Calculated properties

| Compound | Symmetry | Theory | Unit-cell edge length a [angstrom] | Cell parameter along the c axis [angstrom] |
|---|---|---|---|---|
| Y2FePt3Ge4 | P-4m2 | r2SCAN | 4.117 | 10.46 |